First-principles data

We ran r²SCAN+rVV10 on the band of the Si-O stretch of O bonded to Si and Y (the lower in wavenumber of 2 such; one mode per cell) at the reacting site before the step Y-O-H* + HfCl4 → Y-O-HfCl3* + HCl (earlier: YCp3 binds at O-H and loses Cp as CpH, then H2O replaces the grafted group's Cp with OH, releasing CpH (twice)) on α-cristobalite SiO2(101) with 4.9 single silanols per nm² (1.6 nm² cell) (remark: one OH had gained or lost an atom beforehand, which the equation doesn't show) and found that its average length of the stretching bonds is 1.586 Å.

When the band of the Ga-C stretch of CH3 bonded to Ga (one mode per cell) at the reacting site after the step GaMe3 → GaMe2* + Me* on pristine Mo(110) slab (A_cell = 1.1 nm²) is calculated with GGA-PBEsol (remark: the product may have lower forms), the average length of the stretching bonds is 1.966 Å.

When the band of the N-H stretch of weakly hydrogen-bonded NH bonded to three Ga (one mode per cell) at the reacting site before the step N-H* + HfCl4 → N-HfCl3* + HCl on GaN(10-10) surface with each top-layer Ga capped by one NH2 and each top-layer N by one H (A_cell = 1.0 nm²) is calculated with r²SCAN+rVV10, the average length of the stretching bonds is 1.027 Å, the bond-parallel Cartesian force constant k∥ between the two bonded atoms is 37.3 eV/Å² and the H···N hydrogen bond distance is 2.27 Å.

When the band of the C-C stretch of CH3 bonded to C (the lower in wavenumber of 2 such; one mode per cell) at the reacting site after the step AsH2C(CH3)3(g) → AsHC(CH3)3* + H* (at two bonded surface atoms (bare Al and bare As)) on clean (110)-oriented AlAs (A_cell = 1.4 nm²) is calculated with rev-vdW-DF2 (remark: the product may have lower forms), the average length of the stretching bonds is 1.529 Å.